DFT results

VAsO5 in P4/nmm; rev-vdW-DF2; formation enthalpy -1.81 eV atom⁻¹
As2BaGeSr in P2_1, (001)-plane biaxial strain: -0.75%; HSE06; computed Eg^dir 1.274 eV
Hf2FeMg in P4/mmm; PBEsol; crystallographic density Dx 9.785 g cm⁻³; average nearest-neighbor distance 2.728 Å; unit-cell edge length a 2.976 Å; c 8.373 Å; average Mg-site bond length (12 nearest neighbors) 3.214 Å
B8FeMn in P2/m; PBEsol; bulk modulus K 290 GPa